- RbIn₄ (space group I4/mmm, No. 139), r2SCAN-relaxed structure: HSE06 hybrid DFT mean Fermi velocity 10.5 ×10⁵ m/s
- L12 ScPt3 (space group Pm-3m), r2SCAN structure: r2SCAN meta-GGA mean Fermi velocity 5.11 ×10⁵ m/s
- CaNi₂As₂ (space group I4/mmm, No. 139), r2SCAN-relaxed structure: HSE06 hybrid DFT mean Fermi velocity 7.66 ×10⁵ m/s
- α-MgPd₃, r2SCAN-relaxed structure: DFT (PBEsol) mean Fermi velocity 4.36 ×10⁵ m/s
- B2 LuAu, r2SCAN-relaxed structure: LAK mean Fermi velocity 9.00 ×10⁵ m/s
- V (space group Im-3m), r2SCAN structure: DFT (PBEsol) mean Fermi velocity 4.74 ×10⁵ m/s
- Heusler ScPd₂Sn, r2SCAN-relaxed structure: DFT (PBEsol) mean Fermi velocity 5.49 ×10⁵ m/s
- Y3Ge5 (space group Fdd2), r2SCAN structure, axes a < c < b: r2SCAN meta-GGA mean Fermi velocity 4.51 ×10⁵ m/s
- Cr3Si-type Nb₃Al, r2SCAN-relaxed structure: HSE06 hybrid DFT (remark: the lattice has imaginary phonons at 295 K in one or more functionals) mean Fermi velocity 3.43 ×10⁵ m/s
- PbPt2O4 (space group P-1), r2SCAN structure, axes a < b < c: HSE06 hybrid DFT mean Fermi velocity 5.23 ×10⁵ m/s
- SrPd₂Ge₂ (space group I4/mmm, No. 139), r2SCAN-relaxed structure: LAK mean Fermi velocity 6.83 ×10⁵ m/s
- LuCu2Si2 (space group I4/mmm), r2SCAN structure: LAK mean Fermi velocity 8.91 ×10⁵ m/s
- Ti₃B₄ (space group Immm, No. 71), r2SCAN-optimized geometry with lattice parameters a < b < c: r2SCAN meta-GGA mean Fermi velocity 4.76 ×10⁵ m/s
- HfPtAl (space group P6̄2c, No. 190), r2SCAN-relaxed structure: r²SCAN with spin–orbit coupling mean Fermi velocity 2.64 ×10⁵ m/s
- YNiGa4 (space group Cmcm), r2SCAN structure, axes a < c < b: DFT (PBEsol) mean Fermi velocity 6.99 ×10⁵ m/s
- Hg₂AsF₆ (space group C2/m, No. 12), relaxed using the r2SCAN functional, a the shortest axis and b the longest: LAK (remark: without dispersion, so weakly bound layers or chains may lie too far apart) mean Fermi velocity 13.0 ×10⁵ m/s
- C15 Laves phase TaV₂, r2SCAN-relaxed structure: HSE06 hybrid DFT mean Fermi velocity 2.51 ×10⁵ m/s
- LaNiPO (space group P4/nmm), r2SCAN structure: HSE06 hybrid DFT mean Fermi velocity 7.28 ×10⁵ m/s
- Lu₃Ni₇B₂ (space group P6₃/mmc, No. 194), r2SCAN-relaxed structure: LAK mean Fermi velocity 3.38 ×10⁵ m/s
- B2 ScCd, r2SCAN-relaxed structure: DFT (PBEsol) mean Fermi velocity 4.00 ×10⁵ m/s
- Pd3S (space group Cmcm), r2SCAN structure, axes b < c < a: LAK mean Fermi velocity 4.91 ×10⁵ m/s
- 1T-Nb₂CS₂ (space group P3̄m1, No. 164), r2SCAN-relaxed structure: HSE06 hybrid DFT (remark: without dispersion, so weakly bound layers or chains may lie too far apart) mean Fermi velocity 6.87 ×10⁵ m/s
- LaZn₂Al₂ (space group I4/mmm, No. 139), r2SCAN-relaxed structure: r2SCAN meta-GGA mean Fermi velocity 8.13 ×10⁵ m/s
- Ta2PdSe6 (space group C2/m), r2SCAN structure, axes b < c < a: LAK (remark: without dispersion, so weakly bound layers or chains may lie too far apart) mean Fermi velocity 4.49 ×10⁵ m/s